1. Mg2IrCu3 (R-3m): r2SCAN volume-normalized absorption cross section of a small nanosphere in water (400–700 nm) 17 μm²/μm³, volume-normalized absorption cross section of a small nanosphere in water (700–1350 nm) 5.0 μm²/μm³
2. Ag2Ga5 (R-3m): r2SCAN density of states at the Fermi level 0.34 per eV per atom
3. NaCu2TaSe4 (P-42m): r²SCAN+rVV10 first-neighbor distance r(Cu–Se) 2.43 Å, first-neighbor distance r(Ta–Se) 2.43 Å, first-neighbor distance r(Na–Se) 2.90 Å
4. C5H4CoNO3P (P21/c): r²SCAN+rVV10 modulus of rigidity (G) 11.1 GPa, Young's modulus of elasticity 28.9 GPa, Poisson's ratio ν 0.31, theoretical density 2.28 g/cc, bulk modulus of elasticity 23.6 GPa, universal anisotropy index A^U 2.4